Calculated properties

1. CdPdYGe2 (I-4m2): r2SCAN density of states within about 0.2 eV of the Fermi level 0.213 states/eV per atom
2. Au2RaBr6 (Immm), keeping the RaAu2Cl6 lattice: PBEsol density of states within about 0.2 eV of the Fermi level 0.155 states/eV per atom
3. SnCa3 (Pm-3m): LDA density of states within about 0.2 eV of the Fermi level 0.644 states/eV per atom
4. Pt6Ge2S (P-62m): WC density of states within about 0.2 eV of the Fermi level 0.323 states/eV per atom